Simulation summary

- bixbyite Y$_{2}$O$_{3}$, point defect N$_{O}$, charge +3, spin 1, about C1 symmetry, nucleus: Y with 6 O at 2.13 to 2.63 Å, 3.39 Å from the atom with the most spin: DD-PBE0 on HSE06 geometries (remark: this charge is never the stable one) Voronoi atomic spin population ρ 0.005 electrons
- tetragonal Os$_{2}$Al$_{3}$ in I4/mmm, No. 139, V_Os–V_Al complex: r2SCAN + transition-state theory with r2SCAN vibrations (remark: this method missed its lab check on diffusion in compounds; a lower path may exist; uses lower magnetic states in which it wasn't relaxed; an unusually small prefactor, for which the harmonic approximation is untested) log10 D$_{defect}$ (cm²/s) at 300 °C, in-plane (⊥ c) -18.1